DFT results

ωB97M-V//ωB97X-D3(BJ) predicts that gaseous Ga(iPr)3 (name: triisopropylgallium) has a vertical ionization potential of 8.31 eV.
transition-state theory on HSE06//r2SCAN+rVV10 with r2SCAN+rVV10's prefactor gives a single Cr adatom on H-terminated Si(111) (one H per surface Si atom) (remark: the same calculation in r2SCAN+rVV10 missed its lab check on barriers; the program warned about an electronic state; may depend on the cell and k-mesh) a site-to-site jump frequency per path along the easiest direction at 25 °C of 2.8e+10 s⁻¹ and a site-to-site jump frequency per path along the easiest direction at 100 °C of 6.6e+10 s⁻¹.
r²SCAN predicts that an In atom (bonded to 5 O; to 6 O without the defect; 2.23 Å from the defect) at an O vacancy (charge +2; the missing O was bonded to 1 In, 1 Ga and 1 Zn; nearest metals In at 2.2 Å, Ga at 2.5 Å, Zn at 2.7 Å, Zn at 3.0 Å and Ga at 3.8 Å) in amorphous In-Ga-Zn oxide (In:Ga:Zn = 1:3:2) (remark: not checked against measurements; a learned potential made the glass; includes a lasting rearrangement of the glass; without the cell's charged background, about 0.2 eV higher per unit of positive charge; with the core hole its sign may differ) has an initial-state chemical shift of the In 1s binding energy from its mean in the defect-free film of 0.23 eV and an initial-state In 1s core-level shift (CLS) from the same atom's binding energy in the pristine structure of 0.26 eV.
RPBE//rev-vdW-DF2 predicts that splitting of chemisorbed AlH3Br into adsorbed AlH2Br and a hydrogen adatom on Al-terminated Al3Ta(110) has an E_TS − E_IS, with the adsorbed reactant as initial state of 0.19 eV.
binary-encounter-Bethe (BEB) theory on Hartree-Fock orbitals with an ωB97M-V threshold gives gaseous NbH5 (name: niobium pentahydride) (remark: not checked against measurements; Hartree-Fock's electronic state may differ from DFT's) a maximum total electron ionization cross section σ_max of 7.46 Å² and a peak position of the electron-impact ionization cross section of 63 eV.
RPBE//rev-vdW-DF2 predicts that SiCl3CH3* → CH3* + SiCl3* on Si-terminated PtSi(011) (b < a < c) (remark: the reactant is unbound in this method, so this means little) has an E_TS − E_IS, with the adsorbed reactant as initial state of 1.89 eV.
r2SCAN+rVV10 predicts that substitutional Sn on the W site next to Se vacancy in freestanding 2H-WSe2 monolayer (remark: such values missed their lab check) has an ε(+1/0) − E_v of 0.01 eV, an E_c − ε(+1/0) of 1.69 eV, a (+1/0) transition level referenced to vacuum of -5.33 eV, an ε(0/-1) − E_v of 0.86 eV, an E_c − ε(0/-1) of 0.84 eV and a (0/-1) transition level referenced to vacuum of -4.48 eV.
r²SCAN gives an O atom (neighbours Ga at 1.88 Å (which has 3 O), Ga at 1.91 Å (4 O), Zn at 2.10 Å (5 O), In at 2.33 Å (5 O); 2.9 Å from the defect) at an O vacancy (charge +1; the missing O was bonded to 1 Ga and 2 Zn; nearest metals Ga at 1.8 Å, Zn at 2.0 Å, Zn at 2.2 Å, In at 2.9 Å and Ga at 3.4 Å) in amorphous 5:1:3 indium-gallium-zinc oxide (remark: a learned potential made the glass; this form is never the stable one in HSE06) a s-orbital spin population in the atom's PAW sphere of 0.004 electrons and an α minus β p-electron population in the atom's PAW sphere of 0.036 electrons.
r2SCAN + T-matrix and Boltzmann transport predicts that Al substituting for Si in zinc-blende carborundum (defects of charge -1 at 1 × 10²⁰ cm⁻³, no scattering by free electrons or holes) (remark: this method missed its lab check on dopants that give free carriers; the defect's scattering is probably a little low) has a relative lowering of the 300 K lattice thermal conductivity of 13 % and an excess thermal resistivity at 300 K of 0.29 m K/kW.
r2SCAN + T-matrix predicts that an O interstitial in zinc-blende boron monophosphide (electrically neutral) (remark: not checked against measurements; rough, as an atom is too loosely held to be harmonic) has a resonance frequency for phonon scattering of 1.6 THz.
r2SCAN on r2SCAN+rVV10 geometries gives a Pca2_1 HfO2 (001) slab in vacuum (6 cation layers) (1×2 slab, polar c axis, 3 added F⁻ at the positive face and as many F on O sites at the negative face per 52 Å² cell) (remark: not checked against measurements; includes the effect of the field from its faces' net charge; it may have no barrier to the lower form; only metastable) an excess energy normalised to surface area, averaged over both sides, taking the crystal and free HF and H2O at 0 K as zero of 0.538 J m⁻² and a formation energy relative to bulk monoclinic P21/c and gas-phase HF and H2O at 0 K of 208.2 meV per cation.
DFT-LDA gives tetragonal (P42/nmc) Hf0.5Zr0.5O2:Er with Er at a cation-site fraction of 18.8% and compensating V_O at an O-site fraction of 4.69% (relaxed lattice parameters and positions (zero stress), one Hf13Zr13Er6O61 SQS, no configurational averaging) (remark: not checked against measurements; the tetragonal cell is distorted, and is tetragonal only on average; nearer to cubic than to tetragonal) a ⟨ε_∞⟩ of 5.17.
HSE gives a single oxygen vacancy with an added NH unit near the amorphous Al2O3/amorphous In3GaZn2O8 heterointerface (0.4 angstroms inside the In3GaZn2O8 (amorphous) from interface 1) (remark: one site in one model) a total spin magnetic moment (q = +3) of 1 μB and a peak single-atom spin from Hirshfeld population analysis, on N, in the +3 charge state of 0.55 μB.
rev-vdW-DF2//r2SCAN+rVV10 gives the etch reaction MgO(s) + 2 Hhfac(g) → Mg(hfac)2(g) + H2O(g) of bulk crystalline MgO [Fm-3m] (remark: only r2SCAN+rVV10 has a lab check's verdict) a ΔE_overall per atom removed of -0.07 eV.
spin-polarized r2SCAN+rVV10 on geometries relaxed without spin predicts that a capacitor at V = 0 (film: wurtzite GaN (0001), both electrodes: TaC (111) with C termination) (8 cation layers thick, rock-salt TaC strained to match the film, single domain) (remark: the same calculation in r2SCAN+rVV10 missed its lab check; an interface reacted; includes any change in the interface's bonding) has an electron barrier change ΔΦ_n upon polarization switching (away from the electrode minus toward it) of -0.90 eV.
binary-encounter-Bethe (BEB) theory on Hartree-Fock orbitals with an ωB97M-V threshold gives gaseous SbClBr2 (name: dibromochloroantimony) (remark: not checked against measurements) a total ionisation cross section σ_ion for 12 eV electrons of 0.466 Å², a total ionisation cross section σ_ion for 15 eV electrons of 2.68 Å², a total ionisation cross section σ_ion for 20 eV electrons of 6.60 Å², a total ionisation cross section σ_ion for 30 eV electrons of 11.3 Å², a total ionisation cross section σ_ion for 50 eV electrons of 14.5 Å² and a total ionisation cross section σ_ion for 70 eV electrons of 14.7 Å².